formula; space group; system; functional; remark; result
3C-silicon carbide; -; substitutional fluorine on the carbon site, 3C polytype, charge +2, spin 1/2, about C3v symmetry, nucleus: C with 4 Si at 1.87 to 1.89 Å, 3.57 Å from the atom with the most spin, mean of 3 alike; r2SCAN on HSE06 geometries; probably depends on the cell's size; net spin on the atom (in its Voronoi cell) 0.002 electrons
diamond cubic silicon; -; substitutional nickel, charge +1, spin 1/2, about C3v symmetry, nucleus: Si with 1 Ni at 2.29 Å and 3 Si at 2.35 to 2.39 Å, 2.29 Å from the atom with the most spin, mean of 3 alike; DD-PBE0 on HSE06 geometries; sensitive to the k-mesh; net spin on the atom (in its Voronoi cell) 0.034 electrons
monoclinic HfZrO4 (HZO); Pc; substitutional iron on the hafnium site, polar orthorhombic phase, Hf and Zr in alternate (001) planes, charge 0, spin 3, about C1 symmetry, nucleus: Hf with 7 O at 2.02 to 2.31 Å, 4.0 Å from the atom with the most spin; r2SCAN on HSE06 geometries; a lower, rearranged state exists; net spin on the atom (in its Voronoi cell) -0.009 electrons
zinc blende SiGe; -; substitutional boron on the germanium site complexed with a silicon vacancy, an ordered alloy, charge -1, spin 1, about C3v symmetry, nucleus: Ge with 4 Si at 2.40 to 2.42 Å, 4.09 Å from the atom with the most spin, mean of 6 alike; DD-PBE0 on HSE06 geometries; the ground state is unsure; net spin on the atom (in its Voronoi cell) 0.032 electrons
monoclinic hafnia; -; substitutional lanthanum on the hafnium site complexed with hydrogen at an interstitial site, charge -1, spin 1/2, about C1 symmetry, nucleus: La with 7 O at 2.24 to 2.48 Å and 1 H at 2.83 Å, part of the defect, 3.51 Å from the atom with the most spin; DD-PBE0 on HSE06 geometries; this charge is never the stable one; net spin on the atom (in its Voronoi cell) 0.004 electrons
β-silicon nitride; -; titanium at an interstitial site, charge 0, spin 1, about Ci symmetry, nucleus: Si with 4 N at 1.74 to 1.76 Å, 2.71 Å from the atom with the most spin, mean of 2 alike; DD-PBE0 on HSE06 geometries; this charge is never the stable one; net spin on the atom (in its Voronoi cell) -0.017 electrons
α-quartz SiO2; P3221; Ge on Si's site next to P on Si's site, charge 0, spin 1/2, about C1 symmetry, nucleus: Si with 4 O at 1.60 to 1.62 Å, 3.15 Å from the atom with the most spin; r2SCAN on HSE06 geometries; this charge is never the stable one; net spin on the atom (in its Voronoi cell) 0.005 electrons
tetragonal HfSiO4 (hafnium silicate); I4_1/amd; hafnium vacancy, charge +1, spin 1/2, about C1 symmetry, nucleus: Si with 4 O at 1.60 to 1.70 Å, 1.7 Å from the atom with the most spin; HSE06 hybrid DFT; the state is in doubt; "net spin on the atom (in its Voronoi cell) -0.005 electrons; net s spin on the atom (in its PAW sphere) -0.004 electrons; net p spin on the atom (in its PAW sphere) -0.009 electrons; net d spin on the atom (in its PAW sphere) 0.002 electrons"
monoclinic InGaZnO4 (IGZO); P2/m; substitutional magnesium on the zinc site complexed with fluorine at an interstitial site, Ga and Zn ordered in rows, charge 0, spin 1/2, about C1 symmetry, nucleus: Ga with 5 O at 1.88 to 2.12 Å, 3.55 Å from the atom with the most spin; PBEsol on HSE06 geometries; a lower, rearranged state exists; net spin on the atom (in its Voronoi cell) 0.002 electrons
Si2N2O; Cmc21; Fe on Si's site, charge +1, spin 3/2, about C1 symmetry, nucleus: N with 2 Si at 1.74 to 1.76 Å and 1 Fe at 1.80 Å, 1.8 Å from the atom with the most spin; r2SCAN on HSE06 geometries; the ground state is unsure; net spin on the atom (in its Voronoi cell) 0.111 electrons
wurtzite aluminum nitride; -; aluminum vacancy complexed with hydrogen at an interstitial site, charge +1, spin 3/2, about Cs symmetry, nucleus: Al with 4 N at 1.87 to 1.88 Å, 1.88 Å from the atom with the most spin, mean of 2 alike, the lower in isotropic coupling's size of 2 such; r2SCAN on HSE06 geometries; "a state with opposed spins is lower; the ground state is unsure"; net spin on the atom (in its Voronoi cell) -0.002 electrons